First-principles data

With r2SCAN+rVV10, we obtain for tetragonal BaAl2Te4 (barium aluminum telluride) (P4/nbm) a pressure coefficient of the mean refractive index of 47.78 10⁻³ per GPa, a stress-optical constant C_max of 30.26 per TPa, a maximum acousto-optic figure of merit M_2 for longitudinal waves of 77.96 10⁻¹⁵ s³/kg and a max. Brillouin FOM (n⁷p²/ρv) of 1612 10⁻⁹ m² s/kg. With r2SCAN+rVV10, we obtain for CaCuI3 (C2/m) a pressure coefficient of the mean refractive index of 28.05 10⁻³ per GPa, a stress-optical constant C_max of 22.7 per TPa, a maximum acousto-optic figure of merit M_2 for longitudinal waves of 35.9 10⁻¹⁵ s³/kg and a max. Brillouin FOM (n⁷p²/ρv) of 875.2 10⁻⁹ m² s/kg. With r2SCAN+rVV10, we obtain for monoclinic Ba2PdH6 (barium palladium hydride) (C2/m) a pressure coefficient of the mean refractive index of 28.19 10⁻³ per GPa, a maximum acousto-optic figure of merit M_2 for longitudinal waves of 52.15 10⁻¹⁵ s³/kg and a max. Brillouin FOM (n⁷p²/ρv) of 803 10⁻⁹ m² s/kg. Calculations on monoclinic BeV2O6 (beryllium vanadium oxide) (C2/c) with r2SCAN+rVV10 yield a pressure coefficient of the mean refractive index of 42.92 10⁻³ per GPa, a stress-optical constant C_max of 33.4 per TPa, a maximum acousto-optic figure of merit M_2 for longitudinal waves of 52.69 10⁻¹⁵ s³/kg and a max. Brillouin FOM (n⁷p²/ρv) of 1042.3 10⁻⁹ m² s/kg.